Formula; Symmetry; System; Method; Remark; Result
orthorhombic La3NTe3; Pnma; -; Boltzmann equation in r2SCAN; -; "coherence fraction κC/(κP + κC) at 300 K from r2SCAN BTE calculations 13.06 %; max-to-min anisotropy ratio of the phonon thermal conductivity at 300 K from r²SCAN BTE calculations 2.22; smallest eigenvalue of the κL tensor at 300 K (r2SCAN-BTE) 0.75 W m⁻¹ K⁻¹; ⟨Γ/ω⟩ (phonon BTE, r2SCAN, 300 K) 3.21 %; κl,avg at T = 300 K (r²SCAN) 1.06 W m⁻¹ K⁻¹"
CaHfGeO5; P-1; no spin; DFT-r2SCAN; -; calculated band-gap energy 4.5 eV
A-site-ordered spinel Cr4InLiS8; -; -; DFT-r2SCAN; -; "site magnetic moment (max.) 2.78 Bohr magnetons; μ0M 0.53 T; magnetic energy difference ΔE = E_other − EFM (lowest-energy other order) 6 meV per magnetic atom"
monoclinic In2Ag2SeS3; C2; -; r2SCAN+rVV10; -; "r2SCAN phonon thermal conductivity in the a direction at 300 K from Boltzmann transport theory 0.62 W m⁻¹ K⁻¹; lattice contribution to the thermal conductivity along b at 300 K (Boltzmann transport, r2SCAN meta-GGA) 0.45 W m⁻¹ K⁻¹; lattice thermal conductivity along the c axis at 300 K (BTE, r2SCAN) 0.57 W m⁻¹ K⁻¹; phonon mean free path at 50% cumulative lattice thermal conductivity at 300 K (BTE, r2SCAN) 3.4 nm; r2SCAN-BTE orientationally averaged lattice thermal conductivity at 300 K in the isotopically pure limit 0.53 W m⁻¹ K⁻¹; 4ph scattering rate Γ_4ph normalised by the total rate for heat-carrying modes at 300 K (BTE with r2SCAN force constants) 37.0 %"
orthorhombic GaCd2AgS4; Pmn21; -; AMSET without the carriers' screening of phonons (r2SCAN's bands fitted to HSE06's, with spin-orbit coupling); -; "polar optical phonon (POP) fraction of intrinsic electron scattering at 600 K 95 %; thermoelectric power factor (PF) anisotropy ratio, best/worst axis, with electron doping optimised for the best axis (AMSET, T = 600 K) 1.1; n-type PF_max at 600 K (AMSET, best axis) 3.8 μW/(cm K²); electrical conductivity σ calculated with AMSET for 10¹⁹ cm⁻³ electron doping at 600 K 99 S/cm; electron mobility at n = 10¹⁹ cm⁻³ and 600 K (AMSET) 62 cm² V⁻¹ s⁻¹"
orthorhombic TiBaOF4; Pbcm; -; DFT-r2SCAN; -; total magnetic moment per atom 0.0 Bohr magnetons per atom
cubic V2SiO4; Fd-3m; -; r2SCAN+U; -; "phonon mean free path at 50% cumulative lattice thermal conductivity at 300 K (BTE, r2SCAN+U) 89.6 nm; four-phonon contribution to the total scattering rate of heat-carrying phonons at 300 K (BTE, r2SCAN+U) 3.7 %"
CaMnSnO4; Pmc21; -; r2SCAN+U; -; enthalpy of formation -2.4 eV per atom
monoclinic AgGe2As3(001) surface; Cc; -; DFT-r2SCAN; -; E_surf 0.5 J m⁻²
trigonal ZnBaO2; P3121; temperature: 300, carriers: electrons, doping: 19; AMSET in r2SCAN with spin-orbit coupling; -; "μn at 300 K from AMSET 48 cm² V⁻¹ s⁻¹; Seebeck coefficient calculated with AMSET at 300 K and an electron concentration of 10¹⁹ cm⁻³ -158 uV/K; AMSET power factor at 300 K and optimal electron doping 3.7 μW/(cm K²)"
MgCdZn2Se4; I-42m; -; DFT-r2SCAN; -; "r2SCAN Boltzmann-transport lattice thermal conductivity κl along the best-conducting direction at 300 K 7.62 W m⁻¹ K⁻¹; lattice thermal conductivity enhancement on isotopic purification at 300 K (r2SCAN) 3.4 %"
monoclinic Ga2Ag2TeSe3; C2; -; DFT-r2SCAN; -; bulk modulus B 54 GPa
tetragonal Bi2Ba4O(110) surface; I4mm; -; DFT-r2SCAN; -; E_surf 0.5 J m⁻²
monoclinic Ni3Li2F8; C2/m; -; r2SCAN+U; the magnetic order is undecided; "site magnetic moment (max.) 1.75 Bohr magnetons; μ0M 0.48 T; magnetic energy difference ΔE = E_other − EFM (lowest-energy other order) 0.0 meV per magnetic atom"
cubic Zn2PtTi; Fm-3m; -; DFT-PBEsol; -; "G-modulus 48 GPa; E 132 GPa"
monoclinic Fe2S3O12; -; -; r2SCAN+U; -; calculated band-gap energy 2.5 eV
hexagonal Fe4GdB(11-20) surface; P6/mmm; -; DFT-r2SCAN; -; E_surf 2.2 J m⁻²
cubic RhScTe; F-43m; -; strained cells' levels (r2SCAN, without spin-orbit coupling); -; conduction-band deformation potential 2.1 eV
CsVO3; Pbcm; -; r2SCAN+rVV10; -; "ρ 4.13 g/cm3; E_hull (compound itself excluded from the hull) -22 meV/atom; E_coh 5.44 eV per atom"
orthorhombic RuC4O4; Ibam; -; r2SCAN+rVV10; -; "ρ 2.61 g/cm3; E_hull (compound itself excluded from the hull) 230 meV/atom; E_coh 6.13 eV per atom"
Sc3RuAg2; Cmmm; -; r2SCAN, with independent particles; -; "film extinction coefficient at 248 nm 2.25; film RI at 248 nm 1.66"
tetragonal TlHg3Sr4; I4/mmm; -; DFT-r2SCAN; -; atomic volume 32 A^3/atom
orthorhombic GaBiO3; Pcca; -; a fit to the RPA's screening (on r2SCAN's bands); -; screening wavenumber 1.34 Å⁻¹
chalcopyrite MgGeAs2; -; -; an independent-particle absorption spectrum (r2SCAN+rVV10, shifted to G0W0's gap); -; "threshold energy hν for an absorption coefficient of 1 per micron 1.96 eV; independent-particle birefringence Δn in the long-wavelength limit 0.062; difference in optical absorption threshold between polarizations 0.22 eV; long-wavelength refractive index (IPA) 3.06; independent-particle electronic dielectric constant 9.39; calculated absorption onset relative to the band gap 0.19 eV"
cubic Nb3TiN4; Pm-3m; -; DFT-r2SCAN; -; bulk modulus B 318 GPa
triclinic NbCuO3F; P-1; -; Boltzmann equation in the hybrid HSE06; without scattering by spins; "anisotropy factor κ_lat(max)/κ_lat(min) at T = 300 K from the BTE with the HSE06 hybrid functional 2.39; lattice thermal conductivity along the least conductive direction at 300 K (BTE, HSE06) 4.00 W m⁻¹ K⁻¹; direction-averaged lattice thermal conductivity κ_lat at 300 K from the HSE06 phonon BTE 7.50 W m⁻¹ K⁻¹"
trigonal AlMgLiF6; P321; -; r2SCAN+rVV10; -; enthalpy of formation -3.8 eV per atom
monoclinic TaCs2Cl4F2; C2/m; -; r2SCAN+rVV10; -; "G-modulus 6 GPa; E 16 GPa"
rhombohedral CdCN2; R-3m; -; Boltzmann equation in the hybrid HSE06; -; "relative weight of the Wigner coherence term in κ_lat at 300 K (BTE with the HSE06 hybrid functional) 5.65 %; anisotropy factor κ_lat(max)/κ_lat(min) at T = 300 K from the BTE with the HSE06 hybrid functional 1.61; lattice thermal conductivity along the least conductive direction at 300 K (BTE, HSE06) 3.91 W m⁻¹ K⁻¹; HSE06-BTE average phonon linewidth normalized by frequency at 300 K 5.72 %; direction-averaged lattice thermal conductivity κ_lat at 300 K from the HSE06 phonon BTE 4.71 W m⁻¹ K⁻¹; directionally averaged HSE06 κL at 300 K with 20 nm grains 2.38 W m⁻¹ K⁻¹"
full-Heusler MnFe2Si; -; -; Meep, on r2SCAN; -; "extinction ratio of the wire grid at 365 nm 37.5 dB; TM transmittance of the wire-grid polarizer at 365 nm 67 %"
delta-TaN; Fm-3m; -; DFT-r2SCAN; -; "planar-surface αs 7 %; visible light transmittance of a film 200 nm thick 0.00 %; plasmonic quality factor −ε1/ε2 at 555 nm 3.75; reflectance R at λ = 555 nm 90 %; reflectivity difference ΔR between polarisations at λ = 555 nm 0 points"
monoclinic GaPt2Mg2; C2/c; -; DFT-r2SCAN; -; atomic volume 17 A^3/atom